Compound  Symmetry  Case  Method  Remark  Result
Na2SiTeO6  R3, No. 146  oxygen-site fluorine (4-fold site), substitution level 1/24  r²SCAN0  -  calculated gap between the highest occupied and lowest unoccupied levels 2.861 eV; total spin moment per cell 1 Bohr magnetons; maximum local spin moment 0.193 Bohr magnetons
In2CdGa5Se6S2  Cm, No. 8  widely separated impurity pair  rVV10  -  calculated gap between the highest occupied and lowest unoccupied levels 0.000 eV
Rb2FeSe2O6  R-3m, No. 166  neutral vacancy on the selenium sublattice, cell size N_atoms = 44  MS0  -  calculated gap between the highest occupied and lowest unoccupied levels 0.440 eV
Cd7S4Se3  R3  As substituting for S (site 1 of 2), 1 in 8  HSE03  doubtful: the moment doesn't fit the electron count, so bands are partly filled on this k-mesh  calculated gap between the highest occupied and lowest unoccupied levels 0.000 eV; total spin moment per cell 0.817 Bohr magnetons; maximum local spin moment 0.160 Bohr magnetons
ScAlNb2O8  Cm  N substituting for O (site 5 of 8), 1 in 32  r²SCAN  -  calculated gap between the highest occupied and lowest unoccupied levels 1.217 eV
NbS3-I  P-1  Ag substituting for Nb (site 2 of 2), 1 in 8  r²SCAN  -  calculated gap between the highest occupied and lowest unoccupied levels 0.197 eV
stannite copper cadmium germanium selenide  -  cadmium-site rhodium, substitution level 1/5  AM05  doubtful: the moment doesn't fit the electron count, so bands are partly filled on this k-mesh  calculated gap between the highest occupied and lowest unoccupied levels 0.000 eV
Ca2Ta2O7  Fd-3m  Ni substituting for Ca, 1 in 8  PBEsol+U  -  calculated gap between the highest occupied and lowest unoccupied levels 2.289 eV
ordered In0.125Ga0.875P0.25As0.75  Cmm2, No. 35  neutral vacancy on the arsenic sublattice (site 2 of 3), cell size N_atoms = 32  PBEsol  -  calculated gap between the highest occupied and lowest unoccupied levels 0.000 eV
α-tungstic oxide  P4/ncc, No. 130  tungsten-site aluminum, substitution level 1/8  HSE06  -  calculated gap between the highest occupied and lowest unoccupied levels 0.577 eV; total spin moment per cell 3 Bohr magnetons; maximum local spin moment 1.224 Bohr magnetons
LiLa2FeO6  R-3, No. 148  neutral iron antisite on the lithium site, cell size N_atoms = 40  PBEsol  not the ground state  calculated gap between the highest occupied and lowest unoccupied levels 0.000 eV
In5GaTeSe5  P3m1, No. 156  gallium-site aluminum, substitution level 1/4  rVV10  -  calculated gap between the highest occupied and lowest unoccupied levels 0.080 eV
AlBr4  P-1, No. 2  neutral interstitial lithium atom, cell size N_atoms = 30  HSE06+D3(BJ)  -  calculated gap between the highest occupied and lowest unoccupied levels 1.990 eV; total spin moment per cell 1 Bohr magnetons; maximum local spin moment 0.372 Bohr magnetons
SrCuNiF6  C2, No. 5  neutral vacancy on the fluorine sublattice (site 3 of 3), cell size N_atoms = 27  HSE06  -  calculated gap between the highest occupied and lowest unoccupied levels 0.098 eV; total spin moment per cell 8 Bohr magnetons; maximum local spin moment 1.793 Bohr magnetons
ordered In0.625Ga0.375Te0.25Se0.75  P3m1, No. 156  tellurium-site antimony (next to 3 In), substitution level 1/6  r²SCAN+D3(BJ)  -  calculated gap between the highest occupied and lowest unoccupied levels 0.000 eV
YSc3C2S2  P3m1, No. 156  neutral carbon self-interstitial, cell size N_atoms = 32  r²SCAN  -  calculated gap between the highest occupied and lowest unoccupied levels 0.000 eV
Zn2Mo3O8  P6_3mc, No. 186  oxygen-site arsenic (next to 2 Mo and 1 Zn), substitution level 1/16  HSE06  -  calculated gap between the highest occupied and lowest unoccupied levels 0.000 eV
(pentafluorophenyl)silver(I)  Cmcm, No. 63  carbon-site boron (site 1 of 4), doped with 4.17% boron  ωB97X  -  calculated gap between the highest occupied and lowest unoccupied levels 6.027 eV; total spin moment per cell 1 Bohr magnetons; maximum local spin moment 0.215 Bohr magnetons
ordered PbS0.5Se0.375Te0.125  P-1, No. 2  neutral tellurium antisite on the lead site (site 1 of 4), cell size N_atoms = 32  optB88-vdW  -  calculated gap between the highest occupied and lowest unoccupied levels 0.105 eV
Ga2Al4N3P3  P3m1  neutral N vacancy (site 1 of 3), 48-atom cell  mBEEF  -  calculated gap between the highest occupied and lowest unoccupied levels 0.000 eV
ordered Hf0.25Zr0.75SSe  P3, No. 143  sulfur-site antimony (next to 1 Hf and 2 Zr), substitution level 1/12  HSE06+D3(BJ)  -  calculated gap between the highest occupied and lowest unoccupied levels 0.440 eV; total spin moment per cell 1 Bohr magnetons; maximum local spin moment 0.322 Bohr magnetons
OsSi2  Cmce  Mn substituting for Os (site 2 of 2), 1 in 8  rVV10  -  calculated gap between the highest occupied and lowest unoccupied levels 0.174 eV
rock-salt tin monotelluride  Fm-3m, No. 225  tin-site calcium, substitution level 1/16  PBEsol  -  calculated gap between the highest occupied and lowest unoccupied levels 0.000 eV
Sn5Ge8C  Cm, No. 8  neutral vacancy on the germanium sublattice (site 3 of 8), cell size N_atoms = 42  LDA  -  calculated gap between the highest occupied and lowest unoccupied levels 0.000 eV